Simulation summary

With r2SCAN on a learned potential's geometries, we obtain for one hydrogen atom introduced into the amorphous Ti₄₂C₁₇N₄₁ structure (average over structural realizations) (remark: a learned potential made the glass) a mean hop length along the easiest spanning path of 1.8 Å.